Calculated properties

Crystal, Space group, Functional, E_f [eV/atom]
Hf₅Ru₆Sn, Immm, DFT-r2SCAN, -0.80